First-principles data

- CaCrCoP2 in I-4m2: r²SCAN average QTAIM charge of Ca 1.44 e, average QTAIM charge of Cr 0.83 e, average QTAIM charge of Co 0.02 e, average QTAIM charge of P -1.15 e
- triclinic C12H12N8NiO in P-1: r2SCAN+rVV10 average QTAIM charge of Ni 1.01 e, average QTAIM charge of C 0.46 e, average QTAIM charge of O -1.29 e, average QTAIM charge of N -0.98 e, average QTAIM charge of H 0.22 e
- BaSm2PtO5 in P4/mbm: r²SCAN average QTAIM charge of Ba 1.55 e, average QTAIM charge of Sm 2.15 e, average QTAIM charge of Pt 0.70 e, average QTAIM charge of O -1.31 e
- orthorhombic Sc6CrRh5 in Immm: r²SCAN average QTAIM charge of Sc 1.54 e, average QTAIM charge of Cr -0.35 e, average QTAIM charge of Rh -1.78 e
- monoclinic Sc4Ta2Al3C3 in C2/c: r²SCAN average QTAIM charge of Sc 1.58 e, average QTAIM charge of Ta 1.21 e, average QTAIM charge of Al -0.84 e, average QTAIM charge of C -2.08 e
- tetragonal NaCuC2 in P4/mmm: r²SCAN average QTAIM charge of Na 0.87 e, average QTAIM charge of Cu 0.43 e, average QTAIM charge of C -0.65 e
- tetragonal TaWIr2 in P4/mmm: r²SCAN average QTAIM charge of Ta 1.45 e, average QTAIM charge of W 0.71 e, average QTAIM charge of Ir -1.08 e
- tetragonal ZnInGa3 in I4mm: r²SCAN average QTAIM charge of Zn -0.12 e, average QTAIM charge of In 0.37 e, average QTAIM charge of Ga -0.08 e